gaseous Hf(OSi(CH3)(OSiH3)2)(CH3)2Cp by ωB97X-D3(BJ) => dipole moment 0.93 D
gaseous BH(NMe3), name: hydrido(trimethylamine)boron by ωB97M-V without VV10//ωB97X-D3(BJ) (remark: a ground state's spin is unsure) => dipole moment 6.30 D
gaseous Rh(iPr-amd)3, iPr-amd: N,N'-diisopropylacetamidinato by PBE0-D3(BJ) => dipole moment 0.06 D, HOMO energy -4.90 eV, calculated HOMO-LUMO gap 4.68 eV, zero-point energy 1933.4 kJ/mol, standard entropy at 298 K 945 J/(mol K), harmonic wavenumber of the strongest infrared band 1604 cm-1
isolated system of one neutral calcium atom and one neutral gallium atom, lowest-energy state found, μ > 0 for Ga(δ+) polarity by scalar-relativistic r²SCAN => dipole moment (1.1 Å apart) -6.87 D, dipole moment (1.2 Å apart) -7.00 D, dipole moment (1.3 Å apart) -7.11 D, dipole moment (1.4 Å apart) -7.22 D, dipole moment (1.5 Å apart) -7.33 D, dipole moment (1.6 Å apart) -7.45 D
isolated system of one neutral lithium atom and one neutral arsenic atom, lowest-energy state found, μ > 0 for As(δ+) polarity by scalar-relativistic r²SCAN => dipole moment (0.8 Å apart) -1.40 D, dipole moment (0.9 Å apart) -1.42 D, dipole moment (1 Å apart) -1.46 D, dipole moment (1.1 Å apart) -1.55 D, dipole moment (1.2 Å apart) -1.68 D, dipole moment (1.3 Å apart) -1.88 D
gaseous GeH(NMe2)2, name: bis(dimethylamido)hydridogermanium by ωB97M-V without VV10//ωB97X-D3(BJ) => dipole moment 0.70 D
isolated system of one neutral manganese atom and one neutral iridium atom, lowest-energy state found, μ > 0 for Ir(δ+) polarity by scalar-relativistic r²SCAN => dipole moment (0.7 Å apart) -1.75 D, dipole moment (0.8 Å apart) -1.59 D, dipole moment (0.9 Å apart) -1.54 D, dipole moment (1 Å apart) -1.43 D, dipole moment (1.1 Å apart) -1.09 D, dipole moment (1.2 Å apart) 0.00 D
gaseous Rh(OH)2, name: dihydroxorhodium by ωB97M-V without VV10//ωB97X-D3(BJ) => dipole moment 1.90 D
gaseous ReC5O5, the monomer of Re2(CO)10, from the crystal with space group C2/c, 2 formula units per primitive cell by rev-vdW-DF2 => dipole moment 0.71 D, lowest harmonic wavenumber 47 cm-1
gaseous Bi(OSiMe3)3 by PBE0-D3(BJ) => dipole moment 1.99 D, HOMO energy -7.54 eV, calculated HOMO-LUMO gap 6.74 eV, zero-point energy 905.7 kJ/mol, standard entropy at 298 K 767 J/(mol K), harmonic wavenumber of the strongest infrared band 900 cm-1
gaseous H3PO3, name: phosphonic acid by ωB97M-V without VV10//ωB97X-D3(BJ) => dipole moment 1.61 D, mean static electronic polarizability 5.21 Å³